Computed values

Within B3LYP-D4/C-PCM with no outer waters, [In(NO3)2(H2O)4]⁺ dissolved in water (octahedral, singlet, ligand bound by 2 O; ligand, in any protonation state: nitrate) is found to have a d_min(In–O_ligand) of 2.183 Å, a longest bond length from In to the ligand's O of 2.191 Å, a shortest In–Ow bond distance of 2.205 Å and a greatest indium–oxygen bond length to an aqua ligand of 2.211 Å.